Computed values

Calculations on the (010) surface of Ca5MnP4 (Cm) (6.1 Å film) with HSE06 (remark: not the ground state) yield a magnetic moment per atom of 0.43 Bohr magnetons per atom.

Calculations on a (1 0 0) slab of InAu2Ni (I4/mmm) (8.1 Å film) with BEEF-vdW (remark: doubtful: it includes the strain energy of another functional's geometry) yield a surface energy γ of 0.78 J/m2.